{"compound": "orthorhombic Cu2GeSe3", "space_group": "Imm2, no. 44", "system": "(010) surface, 17.5 Å film", "method": "LDA", "surface energy γ [J m-2]": 0.47}
{"compound": "CrZn4", "space_group": "I4/m, no. 87", "system": "(110) surface, 8.4 Å film", "method": "HSE06", "magnetization M [μB per atom]": 0.76}
{"compound": "CsClF6", "space_group": "R-3, no. 148", "system": "(11-20) surface, 7.9 Å film", "method": "HSE06", "surface energy γ [J m-2]": 0.02}
{"compound": "TaNb2WSe8", "space_group": "Pmm2, no. 25", "system": "neutral Se-on-Ta antisite defect, 48-atom cell", "method": "rev-vdW-DF2", "N(E) within ~0.4 eV of EF [states/eV per atom]": 0.529}
{"compound": "Li2Cu2TiS4", "space_group": "I-42m", "system": "(001) surface, 5.6 Å film", "method": "PBEsol+DMFT", "largest persistent d-electron local moment in the paramagnet [Bohr magnetons]": 0.000, "maximum equal-time d-shell moment [Bohr magnetons]": 1.508}
{"compound": "TiCoPtAl", "space_group": "I-4m2, no. 119", "method": "HSE06", "bulk elastic modulus [GPa]": 208}
{"compound": "WN", "space_group": "Pm-3m, no. 221", "system": "(110) surface, 12.5 Å film", "method": "PBEsol", "N(E) within ~0.2 eV of EF [states/eV per atom]": 0.445}
{"compound": "Ti2FeAl3", "space_group": "P63/mmc, no. 194", "method": "PBEsol+DMFT", "largest persistent d-electron local moment in the paramagnet [Bohr magnetons]": 0.557, "maximum equal-time d-shell moment [Bohr magnetons]": 1.833, "quasiparticle mass enhancement": 1.384}